Compound  System  Theory  Remark  E_seg vs. substitutional solute in bulk Mo (E_seg < 0: segregation favored) [eV]
bcc Mo Σ13 (431)[-111] symmetric tilt grain boundary containing Si  solute replacing Mo at 2.3 Å from the GB plane, coverage of 1 atom per 1.01 nm²  r2SCAN  this method missed its lab check  -0.25